Q: What does RPBE on r2SCAN geometries give for the recoil ejection of O from the surface of rearranged form of fluorinated wurtzite ZnO(10-10), with F (kick 50° from the outward normal at a random open azimuth to the O atom, which has 3 O-Zn bonds to the surface and lies 1.73 Å below the highest atom, 1.34 nm² cell at 0 K) (remark: not checked against measurements)?
A: The vertical dissociation energy for removing a neutral oxygen atom at fixed geometry is 5.89 eV.

Q: What does RPBE//rev-vdW-DF2 give for atomic O adsorbed on Ru(10-15) precovered with 2.2 tmm per nm² (1.35 nm² cell, tmm: trimethylenemethane) (remark: the same calculation in rev-vdW-DF2 missed its lab check on clean surfaces; the layer rearranges into a lower form than its reference; the search may have missed a lower arrangement of the layer)?
A: The reaction energy of formation from gaseous H2O and gaseous H2 is -0.52 eV and the change in E_ads with respect to the pristine surface (positive = less strongly bound) is -0.06 eV.

Task: estimate the r2SCAN+rVV10 result for a surface Zr atom (bonded to 6 O, and to N of the adsorbate; 1.2 Å below the adsorbate-free surface's top heavy atom) beside reacted Ta(NtBu)(NEt2)3 (split into C12H29N3Ta (on O and Zr) and C4H10N (on Zr)) on bare, unpassivated (-111) surface of the monoclinic polymorph of ZrO2 (adsorbate coverage of 0.56 per nm²) (remark: other products may be lower).
Answer: minimum Zr–O bond length 2.11 Å, distance from Zr to its farthest bonded O neighbor 2.41 Å and length of the Zr-N bond to the adsorbed species 2.16 Å

Q: What does harmonic transition-state theory on optB88-vdW//rev-vdW-DF2 give for the reaction Si3H8* → SiH3SiH2SiH2* + H* on Si-terminated TaSi2(10-12) precovered with 6.5 I per nm² (1.53 nm² cell) (remark: the same calculation in rev-vdW-DF2 missed its lab check on clean surfaces' barriers; the surface itself rearranges; an adsorbed state may be short-lived; the search may have missed a lower arrangement of the layer; the barrier may be far too high, as the top wasn't joined to the reactant; no saddle, as the path falls straight to the products; further bonds break past the saddle)?
A: The log₁₀(k_−1/s⁻¹), reverse step, per site with θ = 1 for each reacting adsorbate, T = 300 °C is 4.3.

Q: What does HSEsol give for aluminum substituting for tin next to antimony substituting for tin in tetragonal rutile tin(IV) oxide (most favourable atomic arrangement for each defect charge) (remark: not checked against measurements)?
A: The defect relaxation volume for q = 0 is -10.3 Å3, the biaxial strain coefficient of the formation energy, (001) plane, tensile strain positive, charge state q = 0 is 126 meV/% and the ∂E_form/∂ε for [100] uniaxial loading with free lateral relaxation, tensile strain positive, charge 0 is 25 meV/%.

Q: What does r2SCAN with a full core hole give for an O atom (neighbours In at 2.04 Å (which has 4 O), Zn at 2.07 Å (4 O), In at 2.10 Å (6 O), In at 2.11 Å (6 O)) in a-In–Ga–Zn–O with cation ratio In:Ga:Zn = 2:1:1 (undefected host, quenched structure no. 7, broadening width 1 eV, energies corrected to reproduce the experimental peak in ZnO) (remark: such values missed their lab check; a learned potential made the glass)?
A: The oxygen K-edge photoabsorption onset (defined by σ reaching 0.25 Mb) is 531.68 eV, the O K-edge XAS intensity-weighted average energy (IWAE, 528–548 eV) is 538.68 eV, the position of the 1st of 3 absorption peaks at the O K edge is 533.2 eV, the O K-edge absorption peak energy (2nd of 3 peaks) is 536.6 eV and the O K-edge XANES peak position (peak 3 of 3) is 545.1 eV.

Q: What does rev-vdW-DF2 give for SiH2I2 on Ru/Si-terminated RuSi(110) (CsCl type) with 12.3 F/nm² precoverage (supercell area of 0.97 nm²) (remark: this method missed its lab check on clean surfaces; the surface itself rearranges; the layer rearranges into a lower form than its reference; an adsorbed state may be short-lived; it may split as it lands; the layer has a lower arrangement that the search missed; may include a further rebuilding of the surface)?
A: The adsorption energy, with more negative values meaning stronger binding is -0.65 eV.

Task: estimate the transition-state theory on HSE06-D3(BJ)//r2SCAN+rVV10 result for the etch step ClF3(g) → ClF2 (on 1 S and 1 Zn) + F (on 1 Zn) (ClF3 breaking its Cl-F bond) on clean zb ZnS(110) slab (1.22 nm² supercell) (remark: not checked against measurements; a barrierless path may exist).
Answer: log10 of the rate constant (s⁻¹) from the adsorbed state at 25 °C 9.1, log10 of the rate constant (s⁻¹) from the adsorbed state at 250 °C 10.5 and log10 of the rate constant (s⁻¹) from the adsorbed state at 600 °C 11.2

Task: estimate the DFT-r2SCAN result for copper substituting for zirconium in zircon-type ZrSiO4 (remark: this charge state isn't settled).
Answer: copper Bader net charge at a total defect charge of 0 1.55 e

Q: What does PBEsol on HSE06 geometries give for aluminum substituting for yttrium in cubic yttrium sesquioxide (charge +2, spin 1, on the Y site with 6 O at a mean 2.28 Å, about C2 symmetry, nucleus: O with 4 Y at 2.22 to 2.38 Å, 2.74 Å from the atom with the most spin, mean of 2 alike) (remark: the sign means little, as η is near 1)?
A: The ¹⁷O quadrupole coupling constant is -1.88 MHz.

Q: What does DFT-r2SCAN give for interstitial H in amorphous In-Ga-Mg oxide (In:Ga:Mg = 1:1:1) (154-atom sample no. 5, Fermi level at the conduction band minimum, against ½H2) (remark: a learned potential made the glass; the activation energy is too high, to judge by measurements on In-Ga-Zn oxides)?
A: The E_form,min + E_mig (long-range), charge +1 is 0.65 eV.

Task: estimate the DD-PBE0 on HSE06 geometries result for Pd on In's site in bixbyite In2O3 (space group Ia-3) (charge 0, spin 1/2, on the In site with 6 O at a mean 2.18 Å, about Ci symmetry).
Answer: total indium spin population 0.01 electrons, total oxygen spin population 0.35 electrons and total palladium spin population 0.64 electrons

Q: What does PBEsol on HSE06 geometries give for Cu on La's site in hexagonal La2O3 (space group P-3m1) (charge -1, spin 1/2, about Cs symmetry, nucleus: La with 7 O at 2.35 to 2.77 Å, 3.31 Å from the atom with the most spin, mean of 2 alike) (remark: hardly checked against measurements for such a metal; the isotropic part lacks core polarization)?
A: The A_iso(¹³⁹La) is -6.45 MHz and the b(¹³⁹La) (A∥ = a_iso + 2b) is 1.17 MHz.

Task: estimate the ωB97M-V/C-PCM//B3LYP-D4 with no outer waters result for the aqueous reduction [TiCl(OH)3(H2O)2] + H⁺ + e⁻ → [TiCl(OH)2(H2O)3] (remark: the same calculation in ωB97M-V/SMD missed its lab check).
Answer: standard electrode potential vs SHE -0.14 V

Q: What does G0W0@ωB97X-D3(BJ)//ωB97X-D3(BJ) give for gaseous SiHClBr2 (name: dibromochlorosilane)?
A: The binding energy of occupied level 1, counted from the highest, with levels of like energy grouped is 11.1 eV, the binding energy of occupied level 2, counted from the highest, with levels of like energy grouped is 11.4 eV, the binding energy of occupied level 3, counted from the highest, with levels of like energy grouped is 11.8 eV, the binding energy of occupied level 4, counted from the highest, with levels of like energy grouped is 12.5 eV, the binding energy of occupied level 5, counted from the highest, with levels of like energy grouped is 14.2 eV and the binding energy of occupied level 6, counted from the highest, with levels of like energy grouped is 14.7 eV.

Task: estimate the rev-vdW-DF2 result for an interstitial F atom beneath the ZrSi2(021) surface with Si termination (axes c < a < b, 1.6 F atoms/nm², most stable site 2.58–5.16 Å below the surface).
Answer: F local vibrational mode (LVM) frequency, lowest of three, host frozen 195 1/cm, intermediate frequency among the three frozen-host vibrational modes of the fluorine atom 280 1/cm and highest of the three F normal-mode frequencies in a rigid host 489 1/cm